Calculated properties

r²SCAN+U predicts that BaCo$_2$(P$_2$O$_7$)$_2$ (space group P$\bar{1}$) has a magnitude of e²qQ/h at the Co site of 215 MHz and a highest Co NQR frequency of 45.7 MHz.

r2SCAN gives ordered Hf$_2$Sn$_{0.5}$Si$_{0.5}$ (space group P4/mcc) an average Bader volume per Hf atom of 18.7 Å3, an average Bader volume per Sn atom of 25.5 Å3 and an average Bader volume per Si atom of 21.6 Å3.

HSE06 gives Ba$_6$Y$_2$Co$_4$O$_{15}$ (space group P2/c) a theoretical E$_g$ of 3.21 eV.

r2SCAN predicts that TiVMoRh (space group P4mm) has a reflection dip wavelength λ$_{dip}$ of 420 nm and a reflectivity at the dip wavelength of 54 %.

r²SCAN+U shifted to the HSE06 gap gives Li3CrV4O8 (space group C2/m) a refractive index n (λ → ∞) of 3.11, an ε$_∞$ of 9.68, a Δn (long-wavelength limit) of 1.739, a birefringence (λ = 589 nm) of 2.036, a photon energy at which the direct absorption coefficient reaches 1 μm⁻¹ of 0.96 eV and a theoretical energy difference ΔE (absorption onset minus band gap) of 0.14 eV.

r²SCAN+rVV10 shifted to the HSE06 gap gives BeHCl (space group Cmc2$_1$) a refractive index n (λ → ∞) of 1.71, an ε$_∞$ of 2.94, a refractive index n (λ = 589 nm) of 1.74, a Δn (long-wavelength limit) of 0.071, a birefringence (λ = 589 nm) of 0.073 and an Abbe number of 50.

r2SCAN predicts that Ca$_4$Ag$_3$Zn (space group Pmm2) has an unscreened Drude plasma energy of 4.25 eV, a lowest principal unscreened plasma frequency of 3.77 eV, a first (lowest) plasmon energy of 10.05 eV, a localised surface plasmon Q factor (−ε$_1$/ε$_2$) for 633 nm light of 1.0, an α$_s$ (opaque sample) of 26 % and a T$_{lum}$ (film thickness 10 nm) of 44 %.

r²SCAN+rVV10 predicts that Sr$_2$PdZn (space group R3m) has a hyperbolic bandwidth of 0.00 eV and an avg. Im ε$_{inter}$ for λ from 800 to 2500 nm of 25.